DFT results

* monoclinic CdK2Br2Cl2 in C2/m: r²SCAN calculated band gap 3.91 eV
* Na4PdPtSe4 in Cm: PBEsol hole mass (harmonic mean over directions) 1.053 m_e, shear modulus (Hill average) 13.71 GPa, Young's modulus (Hill average) 36.37 GPa, highest zone-centre vibration of the computed cell 239.3 cm⁻¹, energy of mixing from Na2PtSe2 and Na2PdSe2 in the Cmc21 structure 0.027 meV/atom, Poisson's ratio (Hill average) 0.326
* triclinic ordered NaCd0.5Zn1.5Al0.5Ga0.5S4 in P1: LDA calculated band gap 2.16 eV
* Cu3In2Te2 in R-3m: HSE06 calculated band gap 0.00 eV